BSeF (Amm2); mBEEF; hole effective mass (harmonic mean over directions) 0.835 m_0
monoclinic Cs₄KNaAt₆ (C2/m); r²SCAN-L (remark: doubtful); hole effective mass (harmonic mean over directions) 1.438 m_0
trigonal IrTeBr (P3m1); r²SCAN+D3(BJ); hole effective mass (harmonic mean over directions) 0.912 m_0
tetragonal LiCaBN₂ (I-4m2); EV93 (remark: doubtful); hole effective mass (harmonic mean over directions) 3.638 m_0
trigonal Ga₂Al₄P₃As₃ (P3m1); GGA-PBEsol; hole effective mass (harmonic mean over directions) 0.304 m_0; modulus of rigidity (Hill average) 42.84 GPa; VRH Young's modulus 108.6 GPa; elastic constant C11 140.8 GPa; elastic constant C12 52.59 GPa
GaAl2B2As5 (R3m); mTASK; hole effective mass (harmonic mean over directions) 0.239 m_0
monoclinic Sr₂CaSnSe₄ (P2/m); r²SCAN; hole effective mass (harmonic mean over directions) 0.593 m_0; Γ-point frequency of the computational cell's topmost phonon branch 200.0 1/cm
trigonal Be₂Cd₄SeTe₅ (P3m1); LDA; hole effective mass (harmonic mean over directions) 0.194 m_0
orthorhombic Na₅LiTePo₂ (Imm2); r²SCAN (remark: doubtful); hole effective mass (harmonic mean over directions) 0.580 m_0
monoclinic CsKLi₂ZrSe₄ (P2); r²SCAN+D3(BJ)-ATM; hole effective mass (harmonic mean over directions) 1.058 m_0
monoclinic InSnIBr₂ (C2/m); r²SCAN; hole effective mass (harmonic mean over directions) 0.525 m_0; Γ-point frequency of the computational cell's topmost phonon branch 170.0 1/cm; ΔH_mix relative to InSnI₃ (C2/m) and InSnBr₃ (C2/m) 1.986 meV per atom
triclinic Sr₂Ga₂Al₂Te₅S₃ (P1); GGA-PBEsol; hole effective mass (harmonic mean over directions) 0.745 m_0; modulus of rigidity (Hill average) 16.56 GPa; VRH Young's modulus 41.50 GPa; Γ-point frequency of the computational cell's topmost phonon branch 428.9 1/cm; ΔH_mix relative to SrGaAlTe₄ (P4/nbm) and SrGaAlS₄ (P4/nbm) 37.44 meV per atom; polycrystalline Poisson's ratio ν (Hill average) 0.253